a collision-limit estimate on PBE0-D3(BJ) predicts that the gas-phase reaction Ga(triaz)3 → Ga(triaz)2 + triaz (triaz: 1,3-diisopropyltriazenido) (remark: not checked against measurements) has a common logarithm of an upper bound on the high-pressure-limit rate constant in s⁻¹ at 200 °C of -15.0, a common logarithm of an upper bound on the high-pressure-limit rate constant in s⁻¹ at 300 °C of -8.4 and a common logarithm of an upper bound on the high-pressure-limit rate constant in s⁻¹ at 400 °C of -3.8.
HSE predicts that the Re<sub>Zr</sub> defect in monoclinic zirconium dioxide (space group P2<sub>1</sub>/c) (total magnetic moment 2 μB for q = +1 and 3 μB for q = 0) (remark: a lower electronic state was found; such barriers missed their lab check, and real ones can be far lower) has a non-radiative electron-capture barrier by Marcus theory, starting from charge state +1 of 0.11 eV.
harmonic transition-state theory on RPBE//rev-vdW-DF2 predicts that the reaction Ru(cymene)(chd)* → Ru(cymene)* + chd* on Ru(0001) (chd: 1,3-cyclohexadiene, cymene: p-cymene) (remark: the path may rise further; only an estimate, as no saddle converged) has a 300 °C reverse rate constant per site at unit coverages, log10(k/s⁻¹) of -15.0 and a base-10 logarithm of the reactive sticking coefficient at 300 °C of -20.5.
a mean-field microkinetic model on r2SCAN+rVV10//rev-vdW-DF2 (worse than guessing on published processes) gives thermal ALD of RuSi on Ru/Si-terminated CsCl-type RuSi(110) from Ru(dmbd)(CO)3, then SiH3N(CH3)2 (doses: 10 Pa for 2 s then 100 Pa for 10 s, with 5 s purges, dmbd: 2,3-dimethylbutadiene) (remark: this model missed its lab check; growth from the precursor alone may be false; the model has no sink for the precursor's carbon, so any that stays limits growth; no growth of RuSi, with solid C favoured; that may be false, as this functional puts deposition too far uphill; not yet steady) a net Ru GPC at 300 °C of 0.013 atoms/nm² and a net Si GPC at 300 °C of 0.019 atoms/nm².
r2SCAN+rVV10 on rescaled rev-vdW-DF2 geometries gives the As_Si defect in the topmost plane of the Si-terminated (10-12) surface of NbSi<sub>2</sub> (remark: the same calculation in rev-vdW-DF2 missed its lab check on pure metals) a ΔE<sub>sub</sub> (As from AsH<sub>3</sub>(g) − 3/2 H<sub>2</sub>(g), Si to Si(s)) of -1.59 eV and an energy of segregation from the corresponding site 4.1 Å deep to this site (negative if favorable) of -1.18 eV.
r2SCAN+rVV10//rev-vdW-DF2 predicts that H atom transfer from adsorbed CH<sub>3</sub>N(CH<sub>2</sub>)CHCH(CH<sub>3</sub>)O to the Si-terminated NiSi<sub>2</sub>(111) surface, leaving CH<sub>3</sub>CH(O)CHN(CH<sub>2</sub>)CH<sub>2</sub>* (remark: not checked against measurements) has a reaction energy at infinite separation of the adsorbed species of -0.05 eV.
r2SCAN + T-matrix and Boltzmann transport gives As on Zn's site in wurtzite ZnO (space group P63mc) (charge +1, no free-carrier scattering, 1e20 defects/cm³, averaged over directions) (remark: this method missed its lab check on dopants that give free carriers; the defect's scattering is probably a little low) a lattice contribution to the thermal conductivity at 200 K of 33.6 W/m-K, a lattice contribution to the thermal conductivity at 400 K of 19.5 W/m-K and a lattice contribution to the thermal conductivity at 600 K of 13.6 W/m-K.
ωB97M(2)//PBE0-D3(BJ) predicts that the gas-phase reaction Si(tBu)F3 → SiF3 + tBu has an enthalpy of bond dissociation at 298 K of 388.5 kJ/mol.
r2SCAN+rVV10 on rescaled r2SCAN geometries gives the N<sub>i</sub> defect in Al (aluminum) (space group Fm-3m) (NH<sub>3</sub>/H<sub>2</sub> atmosphere at 1 bar per gas, in the absence of compound formation) (remark: the same calculation in r2SCAN missed its lab check on heats of solution; beyond the dilute limit, so only a formal value) a log₁₀ c<sub>eq</sub> (dissolved N atoms per host atom, T = 100 °C) of 4.7, a log₁₀ c<sub>eq</sub> (dissolved N atoms per host atom, T = 400 °C) of 3.2 and a log₁₀ c<sub>eq</sub> (dissolved N atoms per host atom, T = 800 °C) of 2.8.
r2SCAN+rVV10 predicts that Mg (single atom) / free-standing 1L h-BN with tetravacancy (1 B + 3 adjacent atoms missing) (relaxed adsorption geometry) (remark: this method missed its lab check) has a distance from the sheet's mid-plane of 2.67 Å.
r2SCAN on HSE06 geometries gives the V<sub>O</sub>–V<sub>O</sub> pair in ordered Hf<sub>0.5</sub>Zr<sub>0.5</sub>O<sub>2</sub> (space group Pc) (polar orthorhombic phase, Hf and Zr in alternate (001) planes, charge -1, spin 1/2, on the O site with 2 Hf and 2 Zr at a mean 2.19 Å and the O site with 2 Hf and 2 Zr at a mean 2.19 Å, about C1 symmetry, nucleus: Zr with 6 O at 2.07 to 2.24 Å, 3.4 Å from the atom with the most spin) (remark: this charge is never the stable one) a N↑ − N↓ in the atom's Voronoi cell of 0.065 electrons.
B2GP-PLYP-D3(BJ)//ωB97X-D3(BJ) gives e + HfO(OH)<sub>2</sub> → OH + HfO(OH)+ + 2e (dissociative ionization, gas phase) (remark: not checked against measurements) a thermochemical threshold E<sub>th</sub>(0 K) of 12.39 eV.
scalar-relativistic LDA predicts that an isolated pair of neutral Sb and Os atoms (lowest electronic state found, head-on collision, by centre-of-mass energy) (remark: not checked against measurements; lacks spin-orbit coupling, which matters here) has a turning-point distance for a collision energy of 1 eV of 1.858 Å, a turning-point distance for a collision energy of 3 eV of 1.807 Å, a turning-point distance for a collision energy of 10 eV of 1.686 Å, a turning-point distance for a collision energy of 30 eV of 1.505 Å and a turning-point distance for a collision energy of 100 eV of 1.246 Å.
PBEsol ΔSCF on r2SCAN+rVV10 geometries gives an N atom (in C3H8N; bonded to 2 C, and to Si of the surface) of the adsorbed product of the step Si-H* + Hf(NEtMe)4 → Si-NEtMe* + HfH(NEtMe)3 on silicon (100) surface in the 2×1 reconstruction with one hydrogen atom bonded to each dimer atom (areal coverage of 0.85 per square nanometer) (remark: the product may have lower forms) a N 1s binding energy (referenced to the vacuum level of the adsorbate-free surface, calibrated to one measured line) of 402.83 eV.
ωB97M-V//ωB97X-D3(BJ) gives the gas-phase ion-pair formation e⁻ + Ir(thd)(CO) → Ir(thd)⁻ + CO⁺ + e⁻ (thd: 2,2,6,6-tetramethyl-3,5-heptanedionato) (remark: not checked against measurements; a ground state's spin is unsure) a thermochemical threshold E<sub>th</sub>(0 K) of 16.51 eV.
HSE06 on r2SCAN geometries predicts that an O atom (bonded to 3 In and 1 Ga; to 2 In and 1 Ga without the defect; 2.78 Å from the defect) at interstitial H (charge -1; as H on metal; nearest metals Zn at 1.8 Å, In at 2.0 Å, Ga at 2.8 Å, Ga at 3.1 Å and In at 3.2 Å) in InGaZnO<sub>4</sub> in the amorphous state (remark: such values missed their lab check; a learned potential made the glass; usually not the lowest form at this charge) has a ¹⁷O C_Q of -4.13 MHz.